First-principles data

ordered In1.5Ga1.5S4 (space group Imm2, orthorhombic), neutral Ga vacancy (6-fold site), 28-atom cell, from the pure elements by SevenNet-l3i5 (machine-learned potential) -> E_f 0.15 eV
Sn3Ge2Si7 (space group Cm, monoclinic), neutral Sn vacancy (next to 1 Ge, 1 Si and 2 Sn), 36-atom cell, from the pure elements by TM (remark: doubtful: it includes the strain energy of another functional's geometry) -> E_f 1.07 eV
Ta2WSe2Te4 (space group P3m1), neutral Ta vacancy (site 1 of 2), 36-atom cell, from the pure elements by r²SCAN+rVV10 -> E_f 1.79 eV
Sr2Bi3 (space group Pnna, orthorhombic), neutral Bi vacancy (10-fold site), 40-atom cell, Bi-rich by HSE06 (remark: doubtful: it includes the strain energy of another functional's geometry) -> E_f 1.15 eV
MnFeSi (space group P3m1, trigonal), neutral Si vacancy (next to 5 Fe and 3 Mn), 36-atom cell, from the pure elements by r2SCAN (remark: not the ground state; doubtful) -> E_f 3.06 eV
Sc3Pd12Sn (space group P4/mmm), neutral Sc vacancy (site 2 of 2), 32-atom cell, from the pure elements by r2SCAN -> E_f 5.14 eV
NbFeIr2 (space group P4/mmm, tetragonal), neutral Fe on the Ir site, 32-atom cell, from the pure elements by SevenNet-0 (machine-learned potential) -> E_f 0.82 eV
Ca2Pt3Zn (space group R-3m), neutral Pt vacancy, 24-atom cell, from the pure elements by LDA (remark: doubtful: it includes the strain energy of another functional's geometry) -> E_f 2.84 eV
ordered Ba0.5Ca0.5Mg0.5Zn0.5 (space group F-43m, cubic), neutral Mg on the Ca site, 32-atom cell, from the pure elements by optB88-vdW (remark: doubtful: it includes the strain energy of another functional's geometry) -> E_f 0.54 eV
ordered WS1.5Se0.5 (space group Pc, monoclinic), neutral interstitial W, 48-atom cell, from the pure elements by MACE-MPA-0+D3(BJ) (machine-learned potential) -> E_f 2.96 eV
Cs2NbSBr5 (space group I4mm, tetragonal), neutral Br on the S site, 36-atom cell, from the pure elements by LDA (remark: doubtful: it includes the strain energy of another functional's geometry) -> E_f -0.61 eV
Zr3Co2PdAl3 (space group P31m), neutral Al vacancy, 27-atom cell, from the pure elements by HSE06 (remark: doubtful: it includes the strain energy of another functional's geometry) -> E_f 2.69 eV
K3BiAs6Se12 (space group P-3, trigonal), neutral K vacancy (12-fold site), 44-atom cell, from the pure elements by LAK (remark: doubtful: it includes the strain energy of another functional's geometry) -> E_f 3.66 eV
PtPd3In4 (space group R3), neutral Pt vacancy, 32-atom cell, from the pure elements by PBEsol -> E_f 1.25 eV
Ta3Pd (space group Pm-3n, cubic), neutral Pd vacancy, 32-atom cell, Pd-rich by PBEsol -> E_f 4.11 eV
Ca4Ag3Bi8 (space group P-4m2), neutral Bi vacancy (site 2 of 4), 30-atom cell, from the pure elements by r2SCAN (remark: doubtful: it includes the strain energy of another functional's geometry) -> E_f -0.02 eV
La4Pt (space group I4/m, tetragonal), neutral Pt vacancy, 25-atom cell, Pt-rich by r2SCAN -> E_f 2.63 eV
Y8Ge5Te (space group I-4, tetragonal), neutral Y on the Ge site (site 1 of 2), 28-atom cell, from the pure elements by r²SCAN+SOC (remark: doubtful: it includes the strain energy of another functional's geometry) -> E_f 4.89 eV
MoPd3 (space group I4/mmm, tetragonal), neutral Mo on the Pd site (site 2 of 2), 36-atom cell, Mo-rich by LDA (remark: doubtful: it includes the strain energy of another functional's geometry) -> E_f 0.46 eV
Zr3Co4Ge2Si2 (space group Immm, orthorhombic), neutral Co on the Ge site, 33-atom cell, from the pure elements by r²SCAN+rVV10 -> E_f 2.23 eV
YAu2GaAl (space group P4/nmm, tetragonal), neutral Au vacancy (4-fold site), 30-atom cell, from the pure elements by AM05 (remark: doubtful: it includes the strain energy of another functional's geometry) -> E_f 1.28 eV
AgNi5Se8 (space group I-4m2, tetragonal), neutral Ag on the Ni site (6-fold site), 28-atom cell, from the pure elements by PBEsol -> E_f 1.53 eV
uranous oxide (space group Fm-3m, cubic), neutral interstitial O, 24-atom cell, O-rich by SCAN+rVV10 (remark: doubtful: it includes the strain energy of another functional's geometry) -> E_f -2.15 eV
ordered In0.625Ga0.25Al0.125N (space group P3m1, trigonal), neutral N vacancy (site 7 of 8), 48-atom cell, from the pure elements by r2SCAN -> E_f 1.74 eV
Li4NbFe3O12 (space group P2), neutral Li vacancy (site 4 of 4), 40-atom cell, from the pure elements by PBEsol (remark: not the ground state) -> E_f 4.77 eV
K2PbZrSe4 (space group P2/m, monoclinic), neutral interstitial Se, 32-atom cell, from the pure elements by optB86b-vdW (remark: doubtful: it includes the strain energy of another functional's geometry) -> E_f 1.09 eV
LaScGe2O7 (space group C2, monoclinic), neutral O vacancy (site 2 of 4), 33-atom cell, from the pure elements by PBEsol -> E_f 3.65 eV
ordered Cd0.25Zn0.75S0.625Se0.375 (space group P3m1, trigonal), neutral Se on the S site (site 2 of 5), 48-atom cell, from the pure elements by PET-OMat-S+D3(BJ) (machine-learned potential) -> E_f 0.36 eV
Pd4Ag3Te (space group I4/mmm, tetragonal), neutral Ag vacancy (14-fold site), 32-atom cell, from the pure elements by r²SCAN+SOC -> E_f 1.09 eV
Ba4MgIn (space group P4/mmm, tetragonal), neutral Ba vacancy (4-fold site), 24-atom cell, from the pure elements by WC (remark: doubtful: it includes the strain energy of another functional's geometry) -> E_f 2.13 eV
Tl2Cu2HfSe4 (space group C2/m, monoclinic), neutral Se vacancy (4-fold site), 27-atom cell, from the pure elements by r2SCAN -> E_f 2.46 eV
IrCuAl2 (space group Cmme), neutral Al-on-Ir antisite, 32-atom cell, from the pure elements by PET-OMat-S (machine-learned potential) -> E_f 3.59 eV